Formula; Space group; Method; Volume [Å³ per atom]
Mn5AgGe4; Pmm2; r²SCAN; 16.6